Computed values

compound  system  theory  remark  effective correlation energy U (charge 0) [eV]  effective correlation energy U (charge -1) [eV]
substitutional C at the Si site near the interface between SiO2 and the polar faces of 4H-SiC  2.3 Å from the C-face 4H-SiC (000-1) interface (interface 2) into the amorphous SiO2, bonded to 4 O  hybrid DFT (HSE06)  one site in one model; includes a wider rearrangement of the stack; involves a charge that breaks a bond of the interface's own; not converged with the cell's size; this method missed its lab check  3.07  -0.47